{"formula": "ScAl2", "sg": "Fd-3m", "case": "freestanding [110]-oriented nanowire, 0.8 nm in diameter,, Al10Sc5 per period, 15 atoms in total", "xc": "RPBE on rescaled r2SCAN geometries", "remark": "this method missed its lab check on elements' work functions", "Φ [eV]": 3.57}
{"formula": "aqueous Ta-O scission with F⁻ as the etching species (TaO(OH)2-OTaO(OH)2 cluster for Ta2O5)", "case": "2 added explicit waters, c(etchant) = 1 mol/L, via initial addition of the new group to the metal", "xc": "PBE0-D3(BJ)/SMD//B3LYP-D4", "remark": "this method missed its lab check; the change with temperature is unreliable; rough, as its top isn't a saddle; the metal has fewer neighbors than in many solids, so may react far more easily than its film; the metal may hold too few waters; ωB97M-V's barriers on metals are below measured ones; forms with a further bridge, which can be much lower, were left out", "log10(k_Eyring/s⁻¹) per bond at 80 °C with 1 mol/L etchant": 7.5}
{"formula": "surface reaction CH3CH2OH(ads) → CH2CH2OH(ads) + H(ads) on Rh(111) precovered with 1.9 ethylcyclopentadienyl groups per nm²", "case": "lateral cell area: 1.57 nm²", "xc": "RPBE//rev-vdW-DF2", "remark": "it binds differently on the clean surface; the clean surface's cell may differ in width", "transition-state destabilisation relative to the clean surface, both energies referenced to the gas (positive = less stable) [eV]": -0.04}
{"formula": "zinc-blende BP", "case": "substitutional Pt impurity at the B site (PtB), Δμi = 0 for all elements, relative to the elemental phases", "xc": "rev-vdW-DF2 with HSE06 band edges", "remark": "not checked against measurements", "defect formation energy at mid-gap [eV]": 3.63, "defect charge state q (EF at midgap) [e]": 0.00}
{"formula": "ZnO", "case": "substitutional Mo impurity at the Zn site (MoZn), total magnetic moment 0 μB for q = +4 and 1 μB for q = +3", "xc": "r2SCAN + one-dimensional multiphonon theory with HSE06 coupling", "remark": "an unsure charge correction; one charge would lose its carrier to a band; from an extrapolated curve; other routes probably dominate; such values missed their lab check badly, and real capture can be far faster", "direct nonradiative multiphonon electron capture cross section at T = 300 K, initial charge state +4 [cm²]": 6.8e-18}
{"formula": "bare, unpassivated (001) surface of the monoclinic polymorph of HfO2", "case": "surface Hf atom (bonded to 5 O, and to N of the adsorbate; 0.8 Å below the adsorbate-free surface's top heavy atom) beside intact adsorbed HNMe2, adsorption density 0.95 nm⁻²", "xc": "r2SCAN+rVV10", "remark": "the surface is metastable, as it has a lower form", "shortest Hf-O bond distance [Å]": 1.98, "length of the longest hafnium–oxygen bond [Å]": 2.40, "bond length between surface Hf and adsorbate N [Å]": 2.33}
{"formula": "a single Pd adatom on bare β-Si3N4(0001)", "xc": "transition-state theory on r2SCAN+rVV10", "remark": "this method missed its lab check on barriers; the surface is metastable, as it has a lower form", "single-path hopping rate in the most favorable direction at 25 °C [s⁻¹]": 1.4e-24, "single-path hopping rate in the most favorable direction at 100 °C [s⁻¹]": 3.4e-17, "single-path hopping rate in the most favorable direction at 250 °C [s⁻¹]": 9e-09, "single-path hopping rate in the most favorable direction at 400 °C [s⁻¹]": 0.00042}
{"formula": "amorphous oxide with a metal composition of In:Ga:Zn = 1:2:1", "case": "O atom (neighbours Ga at 1.83 Å (which has 4 O), In at 2.10 Å (5 O), In at 2.16 Å (5 O)), melt-quench model no. 7, without defects, 1 eV smearing, energy calibration from the experimental ZnO peak position", "xc": "r2SCAN with half a core hole", "remark": "such values missed their lab check; a learned potential made the glass", "E_onset (O K-edge, σ = 0.25 Mb) [eV]": 532.04, "O K-edge XAS centroid (528–548 eV) [eV]": 538.84, "O K-edge XAS peak position (1st of 4 peaks) [eV]": 534.2, "photon energy of O K-edge absorption peak 2 of 4 [eV]": 536.1, "energy of the 3rd of 4 absorption maxima at the oxygen K edge [eV]": 537.5, "position of the 4th of 4 absorption peaks at the O K edge [eV]": 545.5}